SiC in F-43m, slip by 1/2[1-10] on (111), in the shuffle set, under 2% compressive biaxial strain in the plane
functional: LDA on r²SCAN geometries
remark: not checked against measurements
unstable stacking fault energy (also relaxed sideways): 3330 mJ/m²

cubic IrAl in No. 221, glide by [001] on the (110) slip plane, normal strain of −3% across the plane (negative = compressive), σ⊥ held at the resulting value and its work included
functional: r2SCAN
remark: not checked against measurements; the true top may lie between two points
unstable stacking fault energy (also relaxed sideways): 1191 mJ/m²
fraction of the slip at the energy's maximum (also relaxed sideways): 0.73

cubic boron monoarsenide (BAs) in No. 216, slip by 1/6[11-2] on the (111) plane, glide-set plane, 2% in-plane biaxial compression
functional: HSE06 on r²SCAN geometries
remark: not checked against measurements
unstable stacking fault energy (relaxed only along the normal): 2826 mJ/m²
fault energy after the whole slip (relaxed only along the normal): 7.5 mJ/m²

Ge in Fd-3m, slip by 1/6[11-2] on (111), in the glide set
functional: HSE06 on r²SCAN geometries
remark: not checked against measurements; the cell has little or no gap
unstable stacking fault energy (relaxed only along the normal): 1721 mJ/m²
fault energy after the whole slip (relaxed only along the normal): 61.2 mJ/m²

hexagonal zinc metal (Zn) in No. 194, slip by 1/3[2-1-10] on the (0001) plane
functional: LDA on r²SCAN geometries
remark: not checked against measurements
unstable stacking fault energy (relaxed only along the normal): 326 mJ/m²

cubic iron monoaluminide (FeAl) in No. 221, glide by [001] on the (110) slip plane
functional: PBEsol on r²SCAN geometries
remark: not checked against measurements
unstable stacking fault energy (relaxed only along the normal): 1582 mJ/m²

AlAs in F-43m, slip by 1/2[1-10] on (111), in the shuffle set, with 2×10²⁰ free holes per cm³
functional: r2SCAN
remark: not checked against measurements
unstable stacking fault energy (relaxed only along the normal): 1243 mJ/m²
fraction of the slip at the energy's maximum (relaxed only along the normal): 0.5
greatest restoring stress (relaxed only along the normal): 10.43 GPa

hexagonal Ti2AlC in No. 194, slip by 1/3[11-20] on the (0001) plane, d = 2.28 Å between the atomic planes on either side of the cut
functional: PBEsol on r²SCAN geometries
remark: not checked against measurements
unstable stacking fault energy (also relaxed sideways): 706 mJ/m²

hexagonal zinc monoxide (ZnO) in No. 186, slip by 1/3[1-100] on the (0001) plane, glide-set plane, p-type with a carrier density of 2×10²⁰ cm^-3
functional: PBEsol on r²SCAN geometries
remark: not checked against measurements
unstable stacking fault energy (relaxed only along the normal): 944 mJ/m²
fault energy after the whole slip (relaxed only along the normal): 53.3 mJ/m²

hexagonal indium mononitride (InN) in No. 186, slip by 1/3[-12-10] on the (10-10) plane, for the 2.05 Å interplanar gap, with 2×10²⁰ valence-band holes per cubic centimetre
functional: r2SCAN
remark: not checked against measurements
unstable stacking fault energy (relaxed only along the normal): 1497 mJ/m²
fraction of the slip at the energy's maximum (relaxed only along the normal): 0.5
greatest restoring stress (relaxed only along the normal): 13.87 GPa

GaAs in F-43m, slip by 1/6[11-2] on (111), in the glide set, under 3% tensile strain along the plane's normal, counting the work against that constant stress
functional: LDA on r²SCAN geometries
remark: not checked against measurements
unstable stacking fault energy (relaxed only along the normal): 1228 mJ/m²
fault energy after the whole slip (relaxed only along the normal): 40.3 mJ/m²

cubic carbon (C) in No. 227, slip by 1/6[11-2] on the (111) plane, glide set, 2% biaxial tensile strain in the slip plane
functional: PBEsol on r²SCAN geometries
remark: not checked against measurements
unstable stacking fault energy (relaxed only along the normal): 5013 mJ/m²
fault energy after the whole slip (relaxed only along the normal): 362 mJ/m²

cubic ruthenium monoaluminide (RuAl) in No. 221, glide by [001] on the (110) slip plane, normal strain of −3% across the plane (negative = compressive), σ⊥ held at the resulting value and its work included
functional: r2SCAN
remark: not checked against measurements; this method probably overstates the magnetism
unstable stacking fault energy (relaxed only along the normal): 1515 mJ/m²
fraction of the slip at the energy's maximum (relaxed only along the normal): 0.5
greatest restoring stress (relaxed only along the normal): 20.84 GPa

cubic nickel monoaluminide (NiAl) in No. 221, glide by [001] on the (110) slip plane, 2% in-plane biaxial tension (strain)
functional: RPBE on r²SCAN geometries
remark: not checked against measurements
unstable stacking fault energy (also relaxed sideways): 636 mJ/m²

cubic cobalt disilicide (CoSi2) in No. 225, glide by [100] on the (001) slip plane, cut at d = 1.36 Å, in-plane biaxial strain ε∥ = −2% (tension positive)
functional: RPBE on r²SCAN geometries
remark: not checked against measurements
unstable stacking fault energy (relaxed only along the normal): 1864 mJ/m²

hexagonal titanium (Ti) in No. 194, slip by 1/3[-12-10] on the (10-10) plane, normal strain of −3% across the plane (negative = compressive), σ⊥ held at the resulting value and its work included
functional: RPBE on r²SCAN geometries
remark: not checked against measurements
unstable stacking fault energy (also relaxed sideways): 376 mJ/m²

hexagonal elemental cadmium (Cd) in No. 194, slip by 1/3[1-100] on the (0001) plane
functional: r2SCAN
remark: not checked against measurements
unstable stacking fault energy (relaxed only along the normal): 69.7 mJ/m²
fraction of the slip at the energy's maximum (relaxed only along the normal): 0.68
greatest restoring stress (relaxed only along the normal): 1.15 GPa
fault energy after the whole slip (relaxed only along the normal): 65.0 mJ/m²

hexagonal aluminium nitride (AlN) in No. 186, slip by 1/3[1-100] on the (0001) plane, glide-set plane, 2% in-plane biaxial compression
functional: HSE06 on r²SCAN geometries
remark: not checked against measurements
unstable stacking fault energy (relaxed only along the normal): 2730 mJ/m²
fault energy after the whole slip (relaxed only along the normal): 171 mJ/m²

cubic zirconium(IV) carbide (ZrC) in No. 225, slip by 1/6[-1-12] on the (111) plane
functional: LDA on r²SCAN geometries
remark: not checked against measurements; this path leads to another fault
unstable stacking fault energy (also relaxed sideways): 2845 mJ/m²

BP in F-43m, slip by 1/2[1-10] on (111), in the shuffle set
functional: LDA on r²SCAN geometries
remark: not checked against measurements
unstable stacking fault energy (relaxed only along the normal): 3580 mJ/m²

hexagonal indium monophosphide (InP) in No. 186, slip by 1/3[-12-10] on the (10-10) plane, d = 2.41 Å between the atomic planes on either side of the cut
functional: PBEsol on r²SCAN geometries
remark: not checked against measurements
unstable stacking fault energy (relaxed only along the normal): 913 mJ/m²

hexagonal gallium mononitride (GaN) in No. 186, slip by 1/3[1-100] on the (0001) plane, glide-set plane, n-type with a carrier density of 2×10²⁰ cm^-3
functional: HSE06 on r²SCAN geometries
remark: not checked against measurements
unstable stacking fault energy (relaxed only along the normal): 1935 mJ/m²
fault energy after the whole slip (relaxed only along the normal): 67.5 mJ/m²

cubic elemental rhodium (Rh) in No. 225, slip by 1/6[11-2] on the (111) plane, 2% in-plane biaxial tension (strain)
functional: LDA on r²SCAN geometries
remark: not checked against measurements
unstable stacking fault energy (relaxed only along the normal): 539 mJ/m²
fault energy after the whole slip (relaxed only along the normal): 192 mJ/m²

hexagonal tantalum disilicide (TaSi2) in No. 180, slip by 1/3[2-1-10] on the (01-10) plane, d = 0.66 Å between the atomic planes on either side of the cut
functional: r2SCAN
remark: not checked against measurements
unstable stacking fault energy (relaxed only along the normal): 2927 mJ/m²
fraction of the slip at the energy's maximum (relaxed only along the normal): 0.28
greatest restoring stress (relaxed only along the normal): 38.88 GPa

hexagonal zirconium boride (ZrB2) in No. 191, glide by [0001] on the (11-20) slip plane, d = 1.58 Å between the atomic planes on either side of the cut
functional: LDA on r²SCAN geometries
remark: not checked against measurements
unstable stacking fault energy (relaxed only along the normal): 3734 mJ/m²

cubic zinc telluride (ZnTe) in No. 216, slip by 1/2[1-10] on the (111) plane, glide-set plane
functional: PBEsol on r²SCAN geometries
remark: not checked against measurements
unstable stacking fault energy (relaxed only along the normal): 2058 mJ/m²

hexagonal beryllium (Be) in No. 194, slip by 1/3[1-100] on the (0001) plane
functional: r2SCAN
remark: not checked against measurements
unstable stacking fault energy (relaxed only along the normal): 858 mJ/m²
fraction of the slip at the energy's maximum (relaxed only along the normal): 0.6
greatest restoring stress (relaxed only along the normal): 17.00 GPa
fault energy after the whole slip (relaxed only along the normal): 526 mJ/m²

TaP in I41md, slip by [100] on (010), between atomic planes 1.66 Å apart
functional: RPBE on r²SCAN geometries
remark: not checked against measurements
unstable stacking fault energy (relaxed only along the normal): 2540 mJ/m²

cubic CuPd in No. 221, slip by 1/2[11-1] on the (112) plane
functional: RPBE on r²SCAN geometries
remark: not checked against measurements
unstable stacking fault energy (relaxed only along the normal): 424 mJ/m²
fault energy after the whole slip (relaxed only along the normal): 177 mJ/m²

cubic cadmium(II) selenide (CdSe) in No. 216, slip by 1/2[1-10] on the (111) plane, on the shuffle plane
functional: HSE06 on r²SCAN geometries
remark: not checked against measurements
unstable stacking fault energy (relaxed only along the normal): 536 mJ/m²

orthorhombic dinickel silicide (Ni2Si) in No. 62, glide by [100] on the (001) slip plane, slip between adjacent atomic layers 0.64 Å apart, cell setting with b < a < c
functional: LDA on r²SCAN geometries
remark: not checked against measurements
unstable stacking fault energy (relaxed only along the normal): 1592 mJ/m²

monoclinic gallium sesquioxide (Ga2O3) in No. 12, glide by [010] on the (100) slip plane, interplanar spacing at the slip plane 1.82 Å, lattice parameters b < c < a
functional: HSE06 on r²SCAN geometries
remark: not checked against measurements
unstable stacking fault energy (also relaxed sideways): 1098 mJ/m²